At the r2SCAN meta-GGA level, hafnium-site yttrium (Y_{Hf}) in Zr3HfC4 [Cmmm, no. 65] (-2.4% (110) epitaxial strain, dopant fraction 1/4) shows a substitution energy of 2.31 eV.